formula & symmetry & functional & local magnetic moment on Nd excluding 4f moments [Bohr magnetons] & local magnetic moment on Pa excluding 4f moments [Bohr magnetons] \\
\hline
Na3Nd2PaTe6 & C2/m & r2SCAN+rVV10 & 0.06 & 1.36 \\